DFT results

| Formula | System | Method | Remark | In 3d binding energy relative to the average for indium in the defect-free film [eV] |
|---|---|---|---|---|
| amorphous InGaZnO4 of low density (5.24 g/cm³) | In atom (with a share of the trapped electrons; neighbours O at 2.11, 2.15, 2.29 and 2.42 Å; nearest metal Zn at 2.61 Å; 2.18 Å from the defect) at an O vacancy holding one H (charge -1; as H on metal; the missing O was bonded to 1 In, 1 Ga and 1 Zn; nearest metals Zn at 1.5 Å, Ga at 1.9 Å, In at 2.2 Å, Zn at 2.7 Å and In at 3.1 Å) | r2SCAN ΔSCF | not checked against measurements; a learned potential made the glass; metals trap two of the electrons, and in HSE06 such forms are almost never as stable as charge +1; without the cell's charged background, about 0.2 eV higher per unit of positive charge | -0.32 |
| In2O3 in the amorphous state | In atom (with a share of the trapped electrons; neighbours O at 2.14, 2.22, 2.23, 2.25 and 2.32 Å; nearest metal In at 2.94 Å; 2.48 Å from the defect) at interstitial H (charge -1; as a hydroxyl; nearest metals In at 2.5 Å, In at 2.5 Å, In at 2.6 Å, In at 2.8 Å and In at 2.8 Å) | LAK ΔSCF on r2SCAN geometries | not checked against measurements; a learned potential made the glass; it may ionize in a larger cell; metals trap two of the electrons, and in HSE06 such forms are almost never as stable as charge +1; includes a lasting rearrangement of the glass; without the cell's charged background, about 0.2 eV higher per unit of positive charge | -0.71 |
| amorphous 4:2:3 indium-gallium-zinc oxide | In atom (neighbours O at 2.01, 2.08 and 2.08 Å; H at 1.83 Å; nearest metal Ga at 3.17 Å; 1.83 Å from the defect) at an O vacancy holding one H (charge -1; as H on metal; the missing O was bonded to 2 In and 2 Zn; nearest metals In at 2.1 Å, Zn at 2.2 Å, Zn at 2.3 Å, In at 2.4 Å and In at 2.8 Å) | HSE06 ΔSCF on r2SCAN geometries | not checked against measurements; a learned potential made the glass; it may ionize in a larger cell; metals trap two of the electrons, and in HSE06 such forms are almost never as stable as charge +1; without the cell's charged background, about 0.2 eV higher per unit of positive charge | 0.56 |
| amorphous In-Ga oxide (In:Ga = 3:1) | In atom (neighbours O at 2.12, 2.13, 2.27 and 2.34 Å; H at 1.69 Å; nearest metal In at 3.23 Å; 1.69 Å from the defect) at interstitial H (charge -1; as H on metal; nearest metals In at 1.7 Å, Ga at 2.3 Å, In at 3.0 Å, Ga at 3.2 Å and Ga at 3.2 Å) | LAK ΔSCF on r2SCAN geometries | not checked against measurements; a learned potential made the glass; the structure isn't a minimum in HSE06; usually not the lowest form at this charge; includes a lasting rearrangement of the glass; without the cell's charged background, about 0.2 eV higher per unit of positive charge | 0.05 |
| amorphous 1:3:2 indium-gallium-zinc oxide | In atom (with a share of the trapped electrons; neighbours O at 2.15, 2.22, 2.23 and 2.36 Å; nearest metal Zn at 2.52 Å; 2.73 Å from the defect) at an O vacancy holding one H (charge -1; as H on metal; the missing O was bonded to 1 In, 1 Ga and 2 Zn; nearest metals Ga at 1.5 Å, Zn at 1.9 Å, Zn at 2.6 Å, In at 2.7 Å and Ga at 3.6 Å) | LAK ΔSCF on r2SCAN geometries | not checked against measurements; a learned potential made the glass; it may ionize in a larger cell; metals trap two of the electrons, and in HSE06 such forms are almost never as stable as charge +1; without the cell's charged background, about 0.2 eV higher per unit of positive charge | -0.78 |